MACE-MPA-0 (machine-learned potential) predicts that rock-salt CsBr (space group Fm-3m) (-4.5% biaxial strain in the (001) plane) has a lowest zone-centre optic mode frequency (negative when imaginary) of 57.73 cm⁻¹. GFN1-xTB (tight binding) gives ordered Ge0.3125Si0.6875 (space group Pm) a mean atomic volume of 23 Å³ per atom. GGA-PBE predicts that Zr2FeSe2S2 (space group Cm) (-1% biaxial strain in the (001) plane) has a lattice parameter a of 13.81 Å, a unit-cell edge length b of 3.688 Å, a c of 6.485 Å, a volumetric mass density of 5.153 g/cc, a mean nearest-neighbor separation of 2.408 Å and a min. Fe–1NN distance of 2.214 Å. PET-OMAD-S (machine-learned potential) gives an atomically thin sheet of ZrCl (in-plane εxx = εyy = +0.8%) (remark: without LO-TO splitting) a highest-frequency Γ mode without LO–TO splitting of 298 cm⁻¹. PET-OMAD-S (machine-learned potential) gives ZrSi7C8 (space group Pm) a formation enthalpy of -0.1 eV/atom. SevenNet-0 (machine-learned potential) gives Suzuki-type Li6CoCl8 (-0.8% (111) biaxial strain) a strain energy of 0.455 meV atom⁻¹ and a mean in-plane normal stress in the tension-positive convention of -0.510 GPa. GGA-PBE gives LaNO4 (space group I41/amd) a mean atomic volume of 13 Å³ per atom. GGA-PBEsol predicts that CoZnTe2 (space group P-4m2) has a volumetric mass density of 6.190 g/cc, a mean nearest-neighbor separation of 2.517 Å, a lattice parameter a of 4.160 Å, a c of 5.882 Å and an average distance from the Co site to its 4 nearest neighbors of 2.486 Å.